DFT results

Formula	Case	Functional	Remark	Result
polar orthorhombic (Pca21) Hf0.5Zr0.5O2 with Ge on 6.25% of the cation sites and Ce on 6.25% of the cation sites	stress-free, one quasi-random Hf14Zr14Ge2Ce2O64 cell	r2SCAN	not checked against measurements	lattice constant a 5.313 Å; lattice constant b 5.066 Å; lattice constant c 5.087 Å
rocksalt-structured ZnO with substitutional Ce (2.08% of cation sites) and charge-compensating cation vacancies (2.08% of cation sites)	cell and ions relaxed to zero stress, single Zn$_{46}$CeO$_{48}$ SQS cell	PBEsol	not checked against measurements	lattice constant a 4.281 Å